crystal	system	method	result
the first intermediate in the aqueous cleavage of the Si-O bond of Si(OH)2-O in the ring Si(OH)2O(SiH2O) (a cluster model of strained SiO2) by water	3 further explicit waters, in pure water, associative path; at this point: adduct	ωB97M-V/SMD//B3LYP-D4	Si–O(leaving group) Wiberg bond index 0.61; intrinsic atomic orbital (IAO) charge on the Si center 1.86 e; partial charge on the leaving oxygen from intrinsic atomic orbital analysis -1.02 e
first reaction intermediate formed when HF breaks the Si-O bond of Si(OSiH3)F2-OSiH3 (a model cluster for SiO2) in water	2 further explicit waters, etchant at 1 mol/L, associative path; at this point: adduct	ωB97M-V/SMD//B3LYP-D4	Si–O(leaving group) Wiberg bond index 0.66; intrinsic atomic orbital (IAO) charge on the Si center 2.00 e; partial charge on the leaving oxygen from intrinsic atomic orbital analysis -1.01 e
the first transition state in the aqueous cleavage of the Si-O bond of SiF3-OB(OH)3⁻ (a cluster model of borosilicate glass) by HF	3 further explicit waters, etchant at 1 mol/L, associative path; at this point: Si-F forms	ωB97M-V/SMD//B3LYP-D4	Si–O(leaving group) Wiberg bond index 0.83; intrinsic atomic orbital (IAO) charge on the Si center 2.08 e; partial charge on the leaving oxygen from intrinsic atomic orbital analysis -0.92 e; bond order (Wiberg) of the nascent Si–F bond 0.14
second transition state in the aqueous cleavage of the Si-O bond of Si(OH)2-O in the ring Si(OH)2O(Si(OH)2O) (a cluster model of strained SiO2) by OH⁻	3 further explicit waters, etchant at 1 mol/L, associative path; at this point: Si-O breaks	ωB97M-V/SMD//B3LYP-D4	Si–O(leaving group) Wiberg bond index 0.28; intrinsic atomic orbital (IAO) charge on the Si center 1.89 e; partial charge on the leaving oxygen from intrinsic atomic orbital analysis -1.07 e